Task: estimate the HISS result for an O vacancy near the interface in HfO2/SiO2/Si(001) (d = 3.6 Å on the amorphous HfO2 side of interface 3 (second SiO2/HfO2 interface), coordinated by 3 Hf) (remark: one site in one model; not converged with the cell's size; a lower structure may be missing; the same calculation in HSE06 missed its lab check).
Answer: effective correlation energy U (charge +1) -0.02 eV

Q: What does TASK give for missing N atom near the interface of a SiO2 film on GaN(1-100) (1.8 Å into the GaN from interface 2, site bonded to 4 Ga) (remark: one site in one model; the defect moves or rebonds away from this site; its rebonding leaves an atom further out short of a bond; not converged with the cell's size; a charge may be bound only by the small cell; the same calculation in HSE06 missed its lab check)?
A: The effective correlation energy U (charge +2) is -1.40 eV.

Task: estimate the hybrid DFT (HSE06) result for self-trapped holes (a peroxide at charge +2) in amorphous InGaZnO4 (cooled at 270 K/ps) (in a few-Å radius around a VBM O site, initial first shell: 3 Zn at 1.94, 1.99, 2.00 Å and 1 In at 2.22 Å) (remark: a learned potential made the glass; not checked against measurements, and a related check on crystals missed; a single hole may be bound too weakly; one site in one model; includes a lasting rearrangement of the glass).
Answer: effective correlation energy U -0.57 eV

Task: estimate the HISS result for missing O atom near the interface of a SiO2 film on Si(111) (distance to interface 1 = 4.5 Å, in a-SiO2, Si coordination number 2) (remark: one site in one model; the same calculation in HSE06 missed its lab check).
Answer: effective correlation energy U (charge +1) -1.18 eV

Q: What does HISS give for an extra hydrogen atom in an interstitial position near the SiO2/SiC(1-100) boundary (4H polytype) (amorphous SiO2 layer, 1.7 Å away from interface 1, bonded to 1 oxygen atom(s) when the charge is +1 and 1 when it is -1) (remark: one site in one model; its rebonding leaves an atom further out short of a bond; involves a charge that breaks a bond of the interface's own; the H stays a proton, with its electrons on the stack's own atoms; the same calculation in HSE06 missed its lab check)?
A: The effective correlation energy U (charge 0) is 1.21 eV.

Task: estimate the DFT (r2SCAN) result for O_i point defect near the interface of a-ZrO2 on a-Al2O3 (z = 2.6 Å into a-Al2O3 (z = 0 at interface 2), bonding neighbors: q = +2, 2 Al + 1 O, and q = -2, 3 Al) (remark: one site in one model; the defect moves or rebonds away from this site; its depth differs with its charge; the same calculation in HSE06 missed its lab check).
Answer: effective correlation energy U (charge 0) 0.99 eV

Q: What does HISS give for an interface-adjacent O vacancy for o-Hf0.5Zr0.5O2(100) on a-Al2O3 (distance to interface 1 = 5.1 Å, in a-Al2O3, Al coordination number 3) (remark: one site in one model; a nearby site is lower; a lower state of another sort isn't counted; a lower structure may be missing; the same calculation in HSE06 missed its lab check)?
A: The effective correlation energy U (charge +1) is -0.01 eV.

Q: What does r²SCAN+rVV10 give for a molybdenum vacancy near the interface of amorphous HfO2 on monolayer MoS2 (distance 3.1 Å from interface 2 into the MoS2 monolayer, site bonded to 6 S atoms) (remark: one site in one model; not converged with the cell's size; a broken-symmetry spin state; the same calculation in HSE06 missed its lab check)?
A: The effective correlation energy U (charge +3) is 0.22 eV.

Task: estimate the TASK result for a Si vacancy near the SiO2/Si0.75Ge0.25(110) interface (Si0.75Ge0.25 strained to Si) (at a depth of 6.5 Å in the Si0.75Ge0.25 from interface 2, with 2 Ge + 2 Si as nearest neighbors) (remark: one site in one model; a nearby site is lower; a lower state of another sort isn't counted; the defect moves or rebonds away from this site; the same calculation in HSE06 missed its lab check).
Answer: effective correlation energy U (charge -2) 0.23 eV

Task: estimate the DFT (r2SCAN) result for O interstitial near the HfO2–Si(001) interface (interface 2 (lower (001) face of Si, against HfO2), 0.9 Å into the Si, coordinated by 2 Si in charge state 0 and by 2 Si in charge state -2) (remark: one site in one model; its rebonding leaves an atom further out short of a bond; the defect moves or rebonds away from this site; the same calculation in HSE06 missed its lab check).
Answer: effective correlation energy U (charge -1) -3.64 eV

Q: What does TASK give for an N vacancy in the near-interface region of Si3N4 on polar-face GaN (2.2 Å inside the a-Si3N4 layer, measured from interface 2 with the N-face (000-1) of GaN, site bonded to 3 Si atoms) (remark: one site in one model; its rebonding leaves an atom further out short of a bond; not converged with the cell's size; the same calculation in HSE06 missed its lab check)?
A: The effective correlation energy U (charge +1) is 2.38 eV.

Task: estimate the DFT (r2SCAN) result for Zn on Si's site near the interface of amorphous SiO2 on amorphous InGaZnO4 (2.1 Å into the amorphous SiO2 from interface 2, at a site bonded to 4 O) (remark: one site in one model; includes a wider rearrangement of the stack; involves a charge at which the stack's own anions bond to each other; not converged with the cell's size; the same calculation in HSE06 missed its lab check).
Answer: effective correlation energy U (charge 0) 2.38 eV and effective correlation energy U (charge -1) 0.26 eV

Task: estimate the hybrid DFT (HSE06) result for a vacancy on the Ga site near the interface of SiO2 on both polar surfaces of Al0.25Ga0.75N (interface 1, metal-polar (0001) surface of Al0.25Ga0.75N adjoining SiO2: site 5.8 Å within Al0.25Ga0.75N, bonded to 4 N) (remark: one site in one model; a broken-symmetry spin state; this method missed its lab check).
Answer: effective correlation energy U (charge 0) 0.42 eV

Q: What does hybrid DFT (HSE06) give for an Al vacancy near the interface of pseudomorphic Al0.25Ga0.75N on GaN(0001) (4.2 Å into the Al0.25Ga0.75N from interface 1, the Ga face, (0001), of GaN against Al0.25Ga0.75N, at a site bonded to 4 N) (remark: one site in one model; a broken-symmetry spin state; this method missed its lab check)?
A: The effective correlation energy U (charge 0) is 0.70 eV.

Q: What does hybrid DFT (HSE06) give for N substituting for O near the interface of Al2O3 on Al0.25Ga0.75N(0001) (amorphous Al2O3 side of interface 1, 1.0 Å in, Al0.25Ga0.75N Ga face (0001), bonded to 2 Al + 1 Ga) (remark: one site in one model; not converged with the cell's size; this method missed its lab check)?
A: The effective correlation energy U (charge 0) is 1.52 eV.

Task: estimate the hybrid DFT (HSE06) result for O-vacancy defect near the interface of an amorphous ZrO2 film on amorphous SiO2 (mixed Si/Zr coordination (2 Si, 1 Zr), 1.4 Å inside a-SiO2 from interface 2) (remark: one site in one model; this method missed its lab check).
Answer: effective correlation energy U (charge +1) -1.11 eV